First-principles data

At the HISS level, W2Rh (space group Fd-3m) (same cell size and shape as Cr2Rh) shows a lowest optical-branch frequency at the BZ center (negative for an imaginary mode) of -44.75 1/cm.